DFT results

Formula & Space group & Theory & Formation energy per atom [eV/atom] \\
\hline
GeHfO$_3$ & R3m, #160 & DFT-PBEsol & -2.59 \\